Computed values

Task: estimate the RPBE on rescaled rev-vdW-DF2 geometries result for Rh occupying a single Si vacancy 2.6 Å below the MnP-type RhSi(011) surface with Si termination (indexed with b < a < c) (remark: the same calculation in rev-vdW-DF2 missed its lab check on pure metals).
Answer: formation energy of substitutional Rh on the Si site (referenced to the elemental solids) 2.98 eV and E_segr from a like site at 4.2 Å depth to this site (negative if exothermic) -0.23 eV